With PBEsol, we obtain for In<sub>2</sub>Cd<sub>3</sub>Rh<sub>6</sub>Mn in Cmmm a formation energy per atom of -0.18 eV/atom.
Calculations on InAlN2 in P3m1 with PBEsol yield an average volume per atom of 12.9 Å^3/atom.
Calculations on ScInO<sub>2</sub> in Ima2 with PBEsol yield an average volume per atom of 16.4 Å^3/atom.
Calculations on the (110) surface of Ge4C in C2/m (14.4 Å film) with HSE06 yield a calculated VBM–CBM gap of 0.33 eV.
Calculations on a (11-20)-oriented CoFe<sub>6</sub> surface in R-3 (film 10.5 angstroms in thickness) with LDA yield a WF of 4.34 eV.
With PBEsol, we obtain for PbSn<sub>3</sub>Cd<sub>2</sub>Be<sub>2</sub>As<sub>8</sub> in C2 a formation energy per atom of -0.07 eV/atom.
With r2SCAN+rVV10, we obtain for CoMgO<sub>3</sub> in R-3 a max. atomic spin moment m<sub>s</sub> of 0.703 Bohr magnetons.
With r2SCAN, we obtain for a neutral Sc vacancy (14-fold site) in Sc5Sn2Sb in I4/mcm (32-atom cell, from the pure elements) an E<sub>form</sub> of 1.53 eV.
With r2SCAN, we obtain for LaNa<sub>2</sub>SbS<sub>4</sub> in P2/m an elastic Debye temperature θ<sub>D</sub> of 304.4 K.
With MACE-MPA-0 (machine-learned potential), we obtain for Sn<sub>2</sub>Rb<sub>2</sub>KCl<sub>8</sub> in P-1 an average volume per atom of 44.7 Å^3/atom.
Calculations on a Hf<sub>Bi</sub> center in AlBiF<sub>6</sub> in R-3 (1/4 substitution) with r2SCAN yield a substitution energy of -3.64 eV.
Calculations on a Bi-on-Te substitution (site 7 of 8) in Hg10SSeTe8 in P1 (1 in every 16 substituted) with PBEsol (remark: doubtful: the moment doesn't fit the electron count, so bands are partly filled on this k-mesh) yield a net spin magnetic moment per cell of 0.555 Bohr magnetons and a max. atomic spin moment m<sub>s</sub> of 0.093 Bohr magnetons.
With LDA, we obtain for a Pt<sub>Au</sub> center (site 2 of 3) in Au<sub>6</sub>Si in P4/mmm (1/24 substitution) an average DOS within approximately ±0.4 eV of the Fermi level of 0.345 states/eV per atom.
Calculations on a Sr<sub>K</sub> center in AlKFr<sub>2</sub>Cl<sub>6</sub> in Fm-3m (1/4 substitution) with mBEEF yield a calculated largest gap near E<sub>F</sub> of 5.292 eV and a calculated HOMO-LUMO gap of 0.000 eV.
With r2SCAN, we obtain for a neutral Pd<sub>Bi</sub> center in BiGaPd<sub>2</sub>Ti<sub>2</sub> in I-42d (24-atom host supercell) an average outward displacement of the defect's nearest neighbors of -0.014 angstrom and a greatest distance moved by any host atom of 0.080 angstrom.
With r2SCAN, we obtain for a (001)-oriented AuScBaTe<sub>3</sub> surface in P2<sub>1</sub>/m (film 9.6 angstroms in thickness) an E<sub>vac</sub> − E<sub>VBM</sub> of 4.94 eV.